Simulation summary

crystal	case	method	remark	result
amorphous Ga-Zn oxide (Ga:Zn = 1:5)	Zn atom (neighbours O at 1.92, 1.95 and 1.96 Å; nearest metal Zn at 2.53 Å; 2.19 Å from the defect) with the most spin in its sphere at an O vacancy (charge +1; the missing O was bonded to 5 Zn; nearest metals Zn at 2.2 Å, Zn at 2.2 Å, Zn at 2.3 Å, Zn at 2.4 Å and Zn at 2.7 Å)	HSE06 on r2SCAN geometries	not checked against measurements; a learned potential made the glass; it may ionize in a larger cell; the isotropic part lacks core polarization; this form is never the stable one in HSE06	⁶⁷Zn isotropic hyperfine parameter A_iso 252 MHz; principal value of A(⁶⁷Zn) with the smallest magnitude 241 MHz; ⁶⁷Zn hyperfine principal value (intermediate in magnitude) 244 MHz; ⁶⁷Zn HFC tensor principal value of greatest magnitude 271 MHz
Si–C bond cleavage in the SiC or SiCO cluster model Si(OH)3-CH2SiH3 by OH⁻ in aqueous solution	associative attack at 1 molar etchant, with 3 more water molecules included explicitly	r2SCAN-D4/SMD//B3LYP-D4	this method missed its lab check; the change with temperature is unreliable	log10 k (Eyring, per bond, k in s⁻¹, 80 °C, 1 M etchant) -2.0